crystal & symmetry & system & experimental value & theory & remark & result \\
\hline
HfRuN2 & Pmma & - & - & DFT (r2SCAN) & - & ρ 11.88 g/cc; avg. NN distance r$_{NN}$ 2.199 Å; a 5.511 Å; b lattice parameter 3.023 Å; unit cell dimension c 5.159 Å; average nearest-neighbor distance at the 6-coordinate Ru site 2.215 Å \\
Ti$_{3}$S$_{2}$Se$_{4}$ & P$\bar{3}$m1 & - & - & DFT (r2SCAN) & doubtful: it includes the strain energy of another functional's geometry & formation energy per atom -1.4 eV/atom \\
W3Ta4Mo5 & Imm2 & - & - & AM05 & - & theoretical band gap 0.0 eV \\
InAl4N5 & R-3m & +1.6% biaxial strain in the (0001) plane & - & PET-OMat-S+D3(BJ) (machine-learned potential) & - & average volume per atom 9 Å^3/atom \\
InAl$_{4}$P$_{4}$N & R3m & - & - & BEEF-vdW & - & average volume per atom 20 Å^3/atom \\
YPd$_{2}$Al & R$\bar{3}$m & - & - & PET-MAD-S 1.6 (machine-learned potential) & - & C44 37.16 GPa; Voigt-Reuss-Hill Poisson ratio ν$_{VRH}$ 0.326; aggregate compressional wave velocity V$_{P}$ 4.513 km/s; polycrystalline shear wave velocity 2.293 km/s; Debye temperature from elastic constants 287.8 K \\
CoNi$_{3}$Si$_{8}$ & Cmmm & - & - & DFT (PBEsol) & - & average volume per atom 13 Å^3/atom \\
CaAuCu & Imm2 & - & - & LAK & - & N(E) within ~0.2 eV of E$_{F}$ 0.339 states/eV per atom \\
CsPbBr3 & R-3c & +3% biaxial strain in the (0001) plane, other dimensions held & - & DFT (r2SCAN) & without LO-TO splitting & highest-frequency Γ mode without LO–TO splitting 145 cm⁻¹ \\
Mo6RuCu & Pm-3 & - & - & hybrid DFT (HSE06) & - & theoretical band gap 0.0 eV \\
Pb₄AgNi & P4/mmm & - & - & DFT (PBEsol) & - & N(E) within ~0.2 eV of E$_{F}$ 0.537 states/eV per atom \\
BaMgTe2 & Cmcm & - & - & DFT (PBEsol) & - & formation energy per atom -1.3 eV/atom \\
orthorhombic WP & - & +3% biaxial strain in the (001) plane & - & DFT (PBEsol) & - & lowest Γ-point phonon frequency excluding acoustic modes (imaginary reported as negative) 123.7 cm⁻¹ \\
CaLu$_{2}$Au$_{3}$ & P4/mmm & - & - & hybrid DFT (HSE06) & doubtful: it includes the strain energy of another functional's geometry & formation energy per atom -0.8 eV/atom \\
Cs2SrSnTe4 & I-42m & - & - & hybrid DFT (HSE06) & - & formation energy per atom -1.1 eV/atom \\
Ta$_{2}$W$_{2}$Ru & C2/m & - & - & r2SCAN+SOC & - & N(E) within ~0.2 eV of E$_{F}$ 0.688 states/eV per atom \\
Cd$_{8}$S$_{5}$Te$_{3}$ & P3m1 & - & - & PET-MAD-S 1.6 (machine-learned potential) & without LO-TO splitting & highest-frequency Γ mode without LO–TO splitting 290 cm⁻¹ \\
Tl2AsBi & I-42d & - & - & DFT (LDA) & doubtful: it includes the strain energy of another functional's geometry & formation energy per atom 0.2 eV/atom \\
Ca$_{2}$IrCdC & P4/mmm & - & - & SOGGA & - & N(E) within ~0.2 eV of E$_{F}$ 0.438 states/eV per atom \\
ZrPb$_{2}$S$_{5}$Se & P3m1 & - & - & PET-OMat-S+D3(BJ) (machine-learned potential) & - & C44 3.74 GPa; Voigt-Reuss-Hill Poisson ratio ν$_{VRH}$ 0.330 \\
K$_{2}$GaAlO$_{4}$ & P2/m & - & - & HISS+SOC & - & polycrystalline shear wave velocity 4.299 km/s; Debye temperature from elastic constants 631.7 K \\
CaCu$_{2}$Sn$_{2}$ & C2/m & -1.5% uniaxial strain along [001] & - & MACE-MPA-0 (machine-learned potential) & - & average volume per atom 22 Å^3/atom \\
SrIrFeB2 & I-4m2 & - & - & r2SCAN+rVV10 & - & formation energy per atom -0.3 eV/atom \\
NiCuAl$_{2}$ & R3m & - & - & PET-OMat-S (machine-learned potential) & - & formation energy per atom -0.1 eV/atom \\
CsRbCa$_{2}$As$_{2}$ & P4mm & - & - & PET-MAD-S 1.6 (machine-learned potential) & - & lowest Γ-point phonon frequency excluding acoustic modes (imaginary reported as negative) 48.43 cm⁻¹; isotropic average of the lattice thermal conductivity tensor at room temperature 1.402 W/m-K; lattice thermal conductivity perpendicular to the c axis at room temperature 1.788 W/m-K; c-axis phonon thermal conductivity κ$_{ph}$ at room temperature 0.630 W/m-K; lattice thermal conductivity (κ$_{xx}$ + κ$_{yy}$ + κ$_{zz}$)/3 at room temperature with one isotope per element 1.418 W/m-K \\
GeSe$_{2}$ & P6$_{3}$mc & - & GeSe2 (amorphous): optical gap 2.2 eV (optical absorption) & optPBE-vdW & - & theoretical band gap 0.0 eV \\
AuSeH & P$\bar{1}$ & - & - & rVV10 & - & N(E) within ~0.2 eV of E$_{F}$ 0.071 states/eV per atom \\
Mg2SiGeP3Bi & P1 & - & - & DFT (PBEsol) & - & formation energy per atom -0.2 eV/atom \\
MgCdZn$_{2}$Te$_{3}$S & Cm & - & - & optPBE-vdW & - & average volume per atom 30 Å^3/atom \\
SrRu$_{2}$SiP & I4mm & - & - & mBEEF & - & formation energy per atom -0.8 eV/atom \\
MgZnO2 & P-3m1 & at 20 GPa & Mg0.5Zn0.5O (alloy): band gap 4.5 eV (film, metastable solid solution) & DFT (r2SCAN) & - & theoretical band gap 3.1 eV \\
NbIr$_{2}$ & I4/mmm & - & - & vdW-DF & without LO-TO splitting & highest-frequency Γ mode without LO–TO splitting 155 cm⁻¹ \\